First-principles data

The (100) surface of orthorhombic NiGe in Pnma (8.0 Å film) was studied in LDA, where its surface energy equals 2.33 J/m².
the (110) Hf1 O4 Ti1 surface in I41/amd (4.8 Å film) was studied in PET-MAD-S 1.6 (machine-learned potential), where its surface energy equals 1.19 J/m².
Within PBEsol, the (11-20) Au1 Pd1 surface in R-3m (7.1 Å film) is found to have a surface energy of 1.62 J/m².
the (001) K2NiF4-type Ba2SnO4 surface (19.8 Å film) was studied in LDA, where its surface energy equals 0.63 J/m².